First-principles data

[HSE06 hybrid DFT] Ba4In2Te2S5 (space group P4/mbm): theoretical energy gap = 2.90 eV
[r2SCANh] triclinic CuNi3O6 (space group P-1, No. 2): atomic volume = 10.2 A^3/atom
[r2SCAN+rVV10] Ba4In2Te2Se5 (space group P4/mbm): formation enthalpy = -1.73 eV/atom
[r2SCAN meta-GGA] (110) monoclinic Ba5Bi2O2 surface (space group Cc, No. 9): surface energy = 0.49 J m-2
[r2SCAN meta-GGA] orthorhombic InV2O5 (space group Cmcm, No. 63) (remark: the magnetic order is undecided): largest atomic magnetic moment = 1.14 μB, spontaneous magnetization = 0.36 T, magnitude of the spin polarization at the Fermi level = 100 %, energy of the lowest non-ferromagnetic order relative to the ferromagnetic state = 3 meV per magnetic atom
[derived from Eliashberg theory (on r2SCAN's linear response, with PBEsol's spin-orbit correction)] hexagonal LaRhSn (space group P-62m, No. 189): pair-breaking current density in the absence of defects = 36.97 MA/cm²
[DFT-LDA] rhombohedral Pb3Sb8 (space group R-3m, No. 166): formation enthalpy = 0.01 eV/atom
[HSE06 hybrid DFT] trigonal InGaTe (space group P3m1, No. 156): atomic volume = 28.1 A^3/atom
[r2SCAN meta-GGA] Sr2CaSn5 (space group Cmcm): ξ_clean (r²SCAN) = 829 nm, clean-limit London penetration depth (r2SCAN) = 85 nm, λ × mean-squared phonon energy = 58.2 meV², logarithmic average phonon frequency ω_log in r2SCAN = 9.3 meV
[r2SCAN+rVV10] tetragonal Ag2BeSnTe4 (space group I-4, No. 82): atomic volume = 29.8 A^3/atom
[Boltzmann equation in r2SCAN] orthorhombic Y2Se2S (space group Immm, No. 71): wave-like tunneling fraction of the lattice thermal conductivity at 300 K from the Boltzmann transport equation with r2SCAN = 1.79 %, anisotropy factor κ_lat(max)/κ_lat(min) at T = 300 K from the BTE with the r2SCAN meta-GGA = 2.32, lowest principal lattice thermal conductivity at 300 K from the phonon Boltzmann equation with r2SCAN force constants = 4.32 W/(m·K), ⟨Γ/ω⟩ (phonon BTE, r2SCAN, 300 K) = 1.32 %, orientation-averaged phonon thermal conductivity at 300 K from r²SCAN Boltzmann transport calculations = 7.59 W/(m·K)
[r2SCAN+U, for one domain at 0 K] MgFe3Cr8O16 (space group P-4m2): magnitude of the longitudinal piezoelectric coefficient d33 along c = 0.0 pC/N
[r2SCAN meta-GGA] cubic AgF (space group Pm-3m, No. 221): formation enthalpy = -1.13 eV/atom [lab value: AgF (NaCl type, Fm-3m): formation enthalpy -48.5 kcal/mol (298 K)]
[r2SCAN+rVV10] tetragonal Zn5Al2S8 (space group I-4m2, No. 119): magnetization M = 0.00 μB per atom
[r2SCAN meta-GGA] monoclinic La3SnTe2 (space group C2/c, No. 15): magnetization M = 0.00 μB per atom
[DFT (PBEsol)] hexagonal SnTaS2 (space group P63/mmc, No. 194): G = 31 GPa, elastic modulus (E) = 83 GPa
[an optimally tuned hybrid (PBE-based)] orthorhombic perovskite YScO3: tuned short-range exact-exchange admixture = 27.0 %, ⟨r²⟩ − ⟨r⟩² of the Wannier function used for tuning = 1.19 Å²
[HSEsol] orthorhombic Ba3Al2P4 (space group Pnma, No. 62): electronic contribution to the dielectric constant = 7.73, frequency of the lowest-lying optic mode at the zone centre = 45 cm^-1, highest zone-centre vibrational frequency including the LO shift = 446 cm^-1
[PBEsol with the coupling to phonons] orthorhombic Zr3Co3In (space group Cmcm, No. 63): Sommerfeld coefficient = 17.51 mJ/(mol K²)
[HSE06 hybrid DFT] Al2Se3 (space group Cc): κL along a at 300 K (HSE06, BTE) = 4.55 W/(m·K), b-axis lattice thermal conductivity at 300 K (HSE06, phonon BTE) = 3.73 W/(m·K), lattice thermal conductivity along the c axis at 300 K (BTE, HSE06) = 6.31 W/(m·K), phonon mean free path at which the normalized cumulative κL reaches 0.5 (BTE with HSE06, T = 300 K) = 81.2 nm, average lattice thermal conductivity without isotope scattering at 300 K from the Boltzmann transport equation using HSE06 = 4.79 W/(m·K), HSE06-BTE ratio of four-phonon to total scattering for heat-conducting modes at T = 300 K = 13.6 %
[r2SCAN+rVV10] orthorhombic TiSn2O4 (space group Pbam, No. 55), non-spin-polarized: D_calc = 5.50 g cm⁻³, cohesive energy per atom = 5.58 eV/atom
[r2SCAN meta-GGA] (20-21) hexagonal Gd3ZnAlS7 surface (space group P63, No. 173): surface energy = 0.69 J m-2
[r2SCAN meta-GGA] Ta5Ga2C3 (space group R-3m): magnetization M = 0.00 μB per atom
[r2SCAN meta-GGA] tetragonal Cd3BeS4 (space group I-42m, No. 121): hydrostatic charge constant (dh) = 0.0 pC/N, maximum shear piezoelectric coefficient = 7.87 pC/N, k²_max (thickness-shear mode) = 2.5 %